DFT results

ordered Sb2Se0.5Te2.5 in P2/m, freestanding sheet, 2L | DFT (LDA) | calculated band gap: 0.4 eV
Al1 O3 V1 in P2_1/m | DFT-HSE06 (remark: not the ground state) | calculated band gap: 3.0 eV
Ba1 F6 Mo1 in R-3m, (11-20) surface plane, thickness t = 11.2 Å | HISS | calculated band gap: 2.9 eV
Ag1 Fr1 S1 in Cmcm | DFT-r2SCAN | calculated band gap: 2.1 eV
Cu1 Nb1 O3 in P-1, (010) surface plane, thickness t = 18.0 Å | DFT-HSE06 | calculated band gap: 2.2 eV; vs experiment: bulk Cu1 Nb1 O3 (monoclinic, C2/m): band gap = 2.0 eV
Ga2 In3 P2 Sb3 in R3m, (11-20) surface plane, thickness t = 8.6 Å | HISS+SOC | calculated band gap: 1.5 eV
Ni5 Sn1 in Cmmm | DFT-HSE06 | calculated band gap: 0.0 eV
Al1 Co1 Li1 Ta1 in F-43m, (110) surface plane, thickness t = 16.6 Å | HISS | calculated band gap: 0.0 eV